DFT results

amorphous SiO2 covered with Si-CH3 at 4.1 per 100 Å², one impact of a neutral 15 eV Ar atom, θ = 0°, aim point 0.1 Å from the topmost Si atom, impact parameters 1.28 Å to H at 1.7 Å above the top and 1.40 Å to C at 0.8 Å above the top, T = 0 K, depth positive below the host's topmost atom and negative above by r2SCAN molecular dynamics (remark: the total energy wasn't well conserved; one trajectory, not a mean; a learned potential made the glass) => Ek(slab) after 196 fs 4.97 eV, Ek(slab) after 519.7 fs 2.94 eV
hydroxylated monoclinic HfO2(-111), with 2.3 terminal OH and 2.3 bridging OH per nm², band of the symmetric C-F stretch of CF bonded to C and two F (mixed with the skeletal bend at C bonded to C and two O; C-C stretch of C bonded to C and two O; one mode per cell) at the reacting site after the step OH* + CF3COOH → O2CCF3* + H2O, 1.3 nm² cell by GGA-PBEsol (remark: not checked against measurements; the product may have lower forms) => integrated IR absorption intensity per cell, polarised along the surface normal 13 km/mol
B substituting for Si at the metastable form of the coincidence interface of Si-terminated NiSi2(111) with N-terminated TiN(111), one solute per 0.88 nm² of interface, lattice-matched at 7:12 surface cells with a 10.9° twist, mismatch strain of -2.8% and -2.8% taken up by TiN by r²SCAN (remark: this method missed its lab check; an idealized interface, with no sites tried inside the TiN; the clean interface may be only metastable; the fracture surfaces are metastable; the conductor would break within itself first) => Rice-Wang change in work of separation per solute atom, solute on the NiSi2 fracture surface (negative if embrittling) 0.88 eV, change in work of separation per unit area, solute on the NiSi2 fracture surface 0.16 J m-2
reaction Si3H8* → SiH3SiH2* + SiH3* on Ru/Si-terminated CsCl-type RuSi(110) precovered with 7.2 Cl per nm², A = 0.97 nm² by rev-vdW-DF2 (remark: this method missed its lab check on clean surfaces' barriers; the surface itself rearranges; the layer rearranges into a higher form than its reference, and a lower one may exist; the clean surface was searched harder than the layer; only an estimate, as no saddle converged) => coverage-induced shift of the transition-state energy from its clean-surface value, both relative to the gas phase 1.19 eV
tetragonal SrTiO3 [I4/mcm, tetragonal], Cu_Ti, net magnetization 0 μB (q = +1), 1 μB (q = 0) by DD-r2SCAN (remark: depends on the cell's size; the host itself traps this carrier about as well; may include a distortion of the host itself) => ε(1+/0) − Ev 0.83 eV, Ec − ε(1+/0) 2.93 eV
zinc-blende Si0.5Ge0.5, Co_Si, an ordered alloy, charge -1, spin 1, about Cs symmetry, nucleus: Ge with 1 Co at 2.36 Å and 3 Si at 2.39 to 2.40 Å, 2.36 Å from the atom with the most spin by DD-PBE0 on HSE06 geometries => net unpaired spin inside the atomic Voronoi polyhedron 0.075 electrons
a 2-atom Zn cluster on monolayer 1T-HfS2, lowest form found, unreacted with the surface by GGA-PBEsol (remark: the same calculation in r2SCAN+rVV10 missed its lab check) => Eb/n relative to isolated adatoms (positive = attractive) 0.26 eV, E_(N−1) + E1 − EN (adsorbed clusters and isolated adatom) 0.53 eV, E_form per atom (vs. bulk metal) 1.08 eV, E_bind per atom, free-atom reference (positive = stable) 0.50 eV
extra antimony atom in organosilicate glass (SiCOH) with one methyl group per three Si, q = +1, EF = Eg/2 above the VBM, average of the lowest-energy sites of all cells by DD-PBE0 on r2SCAN geometries (remark: not checked against measurements; the glass is a bond-switching model) => solution energy referenced to the isolated Sb atom 0.05 eV
free-standing (101) slab of tetragonal (P42/nmc) HfO2 with 6 cation layers, indexed on a 3.6 × 3.6 × 5.2 Å cell, with 2 H2O taken up on each face, doped with 1 Al for Hf and 1 interstitial H per 45 Å² cell, dopants in the middle layers by r2SCAN+rVV10 (remark: not checked against measurements; the doped film is only metastable; sensitive to the arrangement of H) => mean doping-induced bond-vector change in cation layer 1 from the face with the higher pre-doping vacuum level 0.09 angstrom, mean doping-induced bond-vector change in cation layer 2 from the face with the higher pre-doping vacuum level 0.22 angstrom, mean doping-induced bond-vector change in cation layer 3 from the face with the higher pre-doping vacuum level 0.44 angstrom, mean doping-induced bond-vector change in cation layer 4 from the face with the higher pre-doping vacuum level 0.27 angstrom, mean doping-induced bond-vector change in cation layer 5 from the face with the higher pre-doping vacuum level 0.14 angstrom, mean doping-induced bond-vector change in cation layer 6 from the face with the higher pre-doping vacuum level 0.07 angstrom
bare Ta(110) surface, surface Ta atom (bonded to 10 Ta, and to F of the adsorbate; level with the adsorbate-free surface's top heavy atom; one of 5 alike) beside reacted ClF3 (split into Cl (on Ta) and 3 × F (on Ta)), coverage 0.81 × 10¹⁴ cm⁻² by r2SCAN ΔSCF on r2SCAN+rVV10 geometries (remark: its lab check passed, but had no case like this; other products may be lower) => Ta 4f7/2 binding energy (referenced to the Fermi level, calibrated to one measured line) 22.15 eV, Ta 4f7/2 core-level shift with respect to the substrate line 0.58 eV, Ta 4f7/2 BE shift from the substrate line (initial-state part only) 0.69 eV, final-state contribution to the Ta 4f7/2 core-level shift relative to the substrate peak -0.11 eV
HfN [Fm-3m, cubic], vacancy-assisted tin migration, substituting for Hf, as a complex with a vacant Hf site by r²SCAN (remark: this method missed its lab check) => Ea for diffusion at constant cv 3.61 eV
cubic AlAs, O_As–Be_Al complex, ground-state configuration in each charge state by HSE (remark: not checked against measurements) => lowest eigenvalue of the elastic dipole tensor in charge state 0 (positive for lattice expansion) -19.1 eV, intermediate eigenvalue of the elastic dipole tensor in charge state 0 (positive for lattice expansion) -19.1 eV, elastic dipole tensor, max. principal value (q = 0, > 0 for expansion) -4.4 eV
monoclinic ZrO2, Ge_Zr–C_O complex, charge +1, spin 1/2, on the O site with 4 Zr at a mean 2.21 Å, about C1 symmetry, nucleus: Ge with 3 O at 1.78 to 1.81 Å and 1 C at 1.90 Å, part of the defect, 1.9 Å from the atom with the most spin by PBEsol on HSE06 geometries (remark: this charge is never the stable one; the isotropic part lacks core polarization) => isotropic ⁷³Ge hyperfine constant 25.2 MHz, ⁷³Ge anisotropic hf coupling A_aniso (A∥ = A_iso + 2A_aniso) -1.37 MHz
P-for-Si substitution near the Si4O5N2/Si(001) interface, layer: amorphous Si4O5N2, distance from interface 2: 1.6 Å, bonded atoms: 1 N + 3 O by HSE (remark: one site in one model; one charge is only metastable; includes a wider rearrangement of the stack; this method missed its lab check; includes rebonding) => energy level above the valence band of silicon for a vertical change of charge state from 0 to +1 0.31 eV, structural relaxation energy after vertical charging, q = 0 to q = +1 1.18 eV, mass-weighted distortion ΔQ (+1/0) 14.2 amu^½ Å
rock salt-type AlN:Zn,Mo (25% Zn, 8.33% Mo, relative to all cations), cell and ions relaxed to zero stress, single Al32Zn12Mo4N48 SQS cell by GGA-PBEsol (remark: not checked against measurements) => unit-cell edge length a 4.150 angstrom
pristine AlN (10-10) facet, C atom (bonded to O and 2 C, and to N of the surface) of intact adsorbed hexafluoroacetylacetone (enol), coverage 1.08 × 10¹⁴ cm⁻² by PBEsol ΔSCF on r2SCAN+rVV10 geometries (remark: its lab check passed, but had no case like this; at best metastable, as a reacted form is lower) => C 1s core-level binding energy (CLBE, from the surface's pre-adsorption vacuum level, aligned to one measured peak) 293.28 eV
iodine adatom on the (111) face of iridium with a pre-existing C5H5 adlayer of 1.9 rings per nm², A = 1.61 nm² by RPBE//rev-vdW-DF2 (remark: the same calculation in rev-vdW-DF2 missed its lab check on clean surfaces; the layer has a lower arrangement that the search missed) => chemisorption or physisorption energy (negative if bound) -2.01 eV
SiO2 on Si0.5Ge0.5(001) coherently strained to Si, Si dangling bond (backed by two Si and one Ge, a centre of the Pb family) near the interface, 0.9 Å into the Si0.5Ge0.5 from interface 1, total charge 0, reaction: Si• + HCl → Si-Cl + H by HISS (remark: one path at one site in one model; the released atom ends up bonded, not free; the products have a lower arrangement; not checked against measurements) => total-energy change from initial to final state -0.29 eV
Ti-substituted Mo(111) (one host atom replaced in the top layer) by rev-vdW-DF2 (remark: this method missed its lab check on pure metals) => E_f(Ti_Mo) with respect to solid Ti and Mo -0.84 eV, ΔE_seg (this site minus the equivalent site at 5.2 Å depth) -0.25 eV
wurtzite GaN, Sc_Ga–B_Ga complex, charge +1, spin 1/2, about Cs symmetry, nucleus: Ga with 4 N at 1.92 to 1.96 Å, 1.96 Å from the atom with the most spin by HSE (remark: the isotropic part lacks core polarization) => gallium-69 hyperfine parameter along the principal axis of weakest coupling -85.8 MHz, ⁶⁹Ga principal hyperfine coupling constant (second largest in magnitude) -92.8 MHz, largest-magnitude principal value of the ⁶⁹Ga hyperfine tensor -96.6 MHz
amorphous InGaZnO4 of low density (4.75 g/cm³), O atom (neighbours Ga at 1.81 Å (which has 4 O), In at 2.12 Å (6 O), In at 2.15 Å (6 O); 1.58 Å from the defect) at an O vacancy (charge +2; the missing O was bonded to 3 In and 1 Ga; nearest metals In at 2.0 Å, Ga at 2.2 Å, In at 2.4 Å, In at 2.8 Å and Zn at 3.5 Å) by LAK with a full core hole on r2SCAN geometries (remark: such values missed their lab check; a learned potential made the glass) => oxygen K-edge absorption threshold shift ΔE relative to the same atom in the absence of the defect -0.45 eV, change in oxygen K-edge X-ray absorption centroid energy from that of the same atom without the defect 0.02 eV
Ga3AlP4 [P-43m], Au on Al's site, an ordered alloy by r2SCAN with HSE06 band edges => maximum stable charge state, q_max 1 e, lowest charge state that is stable -2 e
rhombohedral LaAlO3 [R-3c], B on La's site by r2SCAN with HSE06 band edges (remark: a lower state may be missing) => maximum stable charge state, q_max 1 e
bare Ru(0001) surface, N atom (bonded to C and W, and to Ru of the surface) of intact adsorbed W(NtBu)2(NMe2)2, coverage 0.63 × 10¹⁴ cm⁻² by PBEsol ΔSCF on r2SCAN+rVV10 geometries (remark: its lab check passed, but had no case like this; partly dissociated, with a bond stretched by over 18%; at best metastable, as a reacted form is lower) => N 1s binding energy (referenced to the Fermi level, calibrated to one measured line) 397.34 eV